Calculated properties

Calculations on AgInAs2Se6 in P-31c with r²SCAN+rVV10 yield a field gradient Vzz (Ag) of -2.31 ×10²¹ V/m², a field gradient's asymmetry (Ag) of 0.00, a field gradient Vzz (In) of -2.68 ×10²¹ V/m², a field gradient's asymmetry (In) of 0.00, a quadrupole coupling size (In) of 50.0 MHz and a highest NQR line (In) of 8.34 MHz.
With r²SCAN, we obtain for Pd4CuSb2 in P4/mmm a mean Bader basin volume (Pd) of 18.2 Å³, a mean Bader basin volume (Cu) of 11.5 Å³ and a mean Bader basin volume (Sb) of 18.6 Å³.
Calculations on the Zr-Ru-Cu compound Zr4Ru3Cu in Pmmm with r²SCAN (remark: metallic, and in good metals electrons carry most of the heat) yield a bulk over shear modulus of 2.71, a longitudinal sound speed of 5.42 km/s, a transverse sound speed of 2.70 km/s, a mean sound speed of 3.02 km/s, a Debye temperature of 348 K and a minimum lattice thermal conductivity of 0.90 W/(m K).
With r²SCAN, we obtain for Zr3NiRhAuAl3 in P-6 an electrons per atom (filled shells, Au 5d) of 9.5, a band centre from the Fermi level (filled shells, Au 5d) of -5.73 eV, an electrons per atom (filled shells, Al 3p) of 2.4 and a band centre from the Fermi level (filled shells, Al 3p) of -3.07 eV.
Calculations on Li3DyBi2S6 (lithium dysprosium bismuth sulfide) in C2/m with r²SCAN shifted to the HSE06 gap yield a refractive index at long wavelengths of 2.79, an electronic permittivity of 7.78, a refractive index at 589 nm of 3.05, a birefringence at long wavelengths of 0.143, a birefringence at 589 nm of 0.196 and a Abbe number of 8.6.
With r²SCAN, we obtain for K3LiHf2S6 (potassium lithium hafnium sulfide) in C2/m an electron mass (along b) of 0.74 m_e, an electron mass (at 10° from the normal to the bc plane) of 0.75 m_e and an electron mass (at 10° from c) of 1.2 m_e.
With HSE06, we obtain for Ba2W3O10 in C2/m a sizes of the largest moments within atomic spheres (W) of 0.35 μB.
Calculations on silver zinc phosphate in I-4 with r²SCAN yield a bulk over shear modulus of 4.71, a longitudinal sound speed of 4.83 km/s, a transverse sound speed of 1.96 km/s, a mean sound speed of 2.22 km/s, a Debye temperature of 274 K and a minimum lattice thermal conductivity of 0.83 W/(m K).
Calculations on CsNaTc2O8 in R-3m with r²SCAN yield an electron effective mass of 6.00 m_e.
With r²SCAN shifted to the HSE06 gap + SOC, we obtain for Ra2PbThO6 (radium lead thorium oxide) in R-3 an onset of direct absorption at 1 per μm of 4.28 eV, a theoretical onset above band gap of 0.89 eV, an onset of direct absorption at 10 per μm of 4.28 eV, a direct absorption at 589 nm of 0.00 per μm and an efficiency of an ideal solar cell 0.5 μm thick by direct absorption of 0.0 %.
With r²SCAN+rVV10, we obtain for Y4Sb2AsS in P2/m a plasma frequency of 3.66 eV, a rms Fermi velocity of 7.53 ×10⁵ m/s, a resistivity times mean free path of 27.8 ×10⁻¹⁶ Ω m², a lowest plasma frequency of 3.55 eV, a highest plasma frequency of 3.74 eV and a resistivity times mean free path along best axis of 26.6 ×10⁻¹⁶ Ω m².
With r²SCAN+rVV10, we obtain for Bi2Sn5S8 (bismuth tin sulfide) in P-3m1 a mean Bader charge (Bi) of 1.29 e, a mean Bader charge (Sn) of 1.06 e and a mean Bader charge (S) of -0.99 e.
Calculations on Ca2Rh3Ir2B4 in Fmmm with r²SCAN yield a volume of 13.7 Å³/atom.
With r²SCAN+rVV10, we obtain for AgIn3Bi in P21/m a formation energy of 0.04 eV/atom.
With r²SCAN+rVV10, we obtain for CsLi2Br2Cl in Cmcm a mean Bader basin volume (Cs) of 39.5 Å³, a mean Bader basin volume (Li) of 3.5 Å³, a mean Bader basin volume (Br) of 43.9 Å³ and a mean Bader basin volume (Cl) of 36.4 Å³.
Calculations on orthorhombic CsAgCl2 with r²SCAN+rVV10 yield a mean Bader charge (Cs) of 0.86 e, a mean Bader charge (Ag) of 0.56 e and a mean Bader charge (Cl) of -0.71 e.
Calculations on ZnIn2F4 in I4/mmm with r²SCAN shifted to the HSE06 gap yield a refractive index at 589 nm (across c) of 2.14 and a refractive index at 589 nm (along c) of 2.11.
Calculations on Mg14AlSb (magnesium aluminum antimonide) in Amm2 with r²SCAN yield a states at Fermi level with spin-orbit coupling of 0.33 per eV per atom.
With r²SCAN, we obtain for the Sc-Ni-Rh compound Sc8Ni2Rh in C2/m a states at the Fermi level of 0.82 per eV per atom.
With r²SCAN, we obtain for CaPdAuGe2 (calcium palladium gold germanide) in I-4m2 a width of hyperbolic range of 0.00 eV and a mean interband ε2 from 800 to 2500 nm of 20.
Calculations on La2Au4Ge3Bi in P-4m2 with r²SCAN yield a nearest neighbours (Au–Ge) of 2.47 Å, a nearest neighbours (Au–Bi) of 2.85 Å and a nearest neighbours (La–Ge) of 3.37 Å.
With HSE06, we obtain for C3H6N8Na2O4 in P-1 a theoretical least direct gap of 4.45 eV and a theoretical band gap with spin-orbit coupling of 4.36 eV.
Calculations on the 197Au nuclear gamma resonance (NGR) spectrum of Ca-Au-Sn compound CaAu2Sn in Fm-3m with r²SCAN yield a quadrupole splitting (Au) of 0.00 mm/s.
With r²SCAN, we obtain for the Y-Cu-Al compound YCu2Al2 in I4/mmm a colour CIELAB (L*) of 75, a colour CIELAB (a*) of 2, a colour CIELAB (b*) of -1 and a colour CIELAB (C*) of 2.